Computed values

| formula | symmetry | system | method | result |
|---|---|---|---|---|
| orthorhombic Ga₅InP₆ | Pmm2, No. 25 | neutral P vacancy (site 1 of 4), 24 atoms/cell | DFT-HSE06 | calculated gap between filled and empty levels 0.000 eV |
| rhombohedral SnPb₃Se₂Te₂ | R3m, No. 160 | - | DFT (LDA) | calculated gap between filled and empty levels 0.137 eV; calculated widest gap near the Fermi level 0.371 eV |
| trigonal Pb₂MgSSe₂ | P3m1, No. 156 | neutral Mg vacancy, 24 atoms/cell | DFT-PBEsol | calculated gap between filled and empty levels 0.000 eV |
| monoclinic Ge₉Si₅ | Cm, No. 8 | neutral Ge vacancy (site 3 of 9), 42 atoms/cell | DFT-r2SCAN | calculated gap between filled and empty levels 0.000 eV |